Simulation summary

Compound	Symmetry	Case	Method	Remark	Bulk modulus [GPa]	experiment
HfGe2SiO8	C2/m	-	DFT (LDA)	-	256	-
trigonal S₂SeTe₃Zn₆	P31m	-	DFT-PBEsol	-	59	-
full-Heusler AlRu₂Ti	-	-	MACE-MPA-0 (machine-learned potential)	-	199	-
rhombohedral Al₂Ga₅O₁₂Y	R3	-	MACE-MPA-0 (machine-learned potential)	-	190	-
trigonal CdMgO₁₀Zn₈	P3m1	-	DFT-PBEsol	-	138	-
tetragonal ordered Zr₀.₅Hf₀.₅N	P4/mmm	-	DFT-PBEsol	-	278	-
tetragonal C₂TaV	P4/mmm	fixed TaNbC₂ cell	PET-OMat-S (machine-learned potential)	-	202	-
monoclinic HgSSeTe₂Zn₃	Cm	-	DFT-PBE	-	47	-
rhombohedral Al₂InN₄Sc	R3m	-	PET-MAD-S 1.6+D3(BJ) (machine-learned potential)	-	235	-
tetragonal BrCu₂N	P4̄m2	-	SevenNet-l3i5 (machine-learned potential)	-	87	-
Cs4KF5	C2/m	-	DFT-PBEsol	-	33	-
orthorhombic Al₃AsIn₃Sb₅	Pmm2	-	MACE-MPA-0+D3(BJ) (machine-learned potential)	-	54	-
Ge2SSe	R-3m	-	DFT (LDA)	-	73	-
trigonal AlBNSb	P3m1	-	SevenNet-0 (machine-learned potential)	-	80	-
4H-Ag	P63/mmc	started as P63/mmc	PET-OMAD-S (machine-learned potential)	-	113	Ag (fcc, Fm-3m): bulk modulus = 102 GPa (298 K, from elastic constants)
orthorhombic As₃BiGaIn₃	Amm2	-	r2SCAN+D4	-	53	-
tetragonal C₂Fe₃Ru₃Sc₂	P4̄m2	-	PET-OMat-S (machine-learned potential)	-	167	-
Au2BrF	I41md	-	SevenNet-0+D3(BJ) (machine-learned potential)	doubtful: it relaxed to a cell whose proportions differ from the given one's by over 8%	30	-
tetragonal BiCa₂PSr	P4/mmm	-	DFT (LDA)	-	43	-
AlGaAs2	Pmn21	-	DFT-PBEsol	-	72	-
hexagonal InMo₃Te₃	P6₃/m	-	PET-OMAD-S (machine-learned potential)	-	37	-
Co4InBi	P-6m2	-	MACE-MPA-0 (machine-learned potential)	-	119	-
Pd	Fm-3m	-	DFT-PBEsol	-	206	bulk modulus = 187 GPa (fcc, 298 K, annealed)
rhombohedral GeN₂Zn	R3m	-	PBE+D3	-	145	-
AuInS2	P3m1	-	DFT-PBE	-	27	-
tetragonal C₂Ca₃Hf₃Si₂	P4̄m2	-	PET-MAD-S 1.6 (machine-learned potential)	-	97	-
Cd7ZnSe8	P3m1	-	PET-OMat-S (machine-learned potential)	-	46	-
cubic HfO₂	-	-	DFT-PBEsol	-	265	HfO2 (PbCl2 type, Pnma): bulk modulus = 340 GPa
rhombohedral Na₂O₆SnTe	R3̄	-	PET-OMat-S+D3(BJ) (machine-learned potential)	-	140	-
tetragonal AlSb₂Tl	P4̄m2	-	DFT (LDA)	-	47	-
orthorhombic N₆Ta₅W	Pmm2	-	PET-OMAD-S (machine-learned potential)	-	326	-
Co3PtSi4	R3	-	PET-OMat-S (machine-learned potential)	-	206	-